First-principles data

[r2SCAN+rVV10] Na3SeS2 (space group P321): net spin moment = 0.00 Bohr magnetons per atom
[r2SCAN meta-GGA] AgUVO6 (space group P21/c): net spin moment = 0.00 Bohr magnetons per atom
[r2SCAN meta-GGA] thallium tellurite (space group Pban): net spin moment = 0.00 Bohr magnetons per atom
[r2SCAN+D4] AlTiTe3Cl (space group Pm): net spin moment = 0.00 Bohr magnetons per atom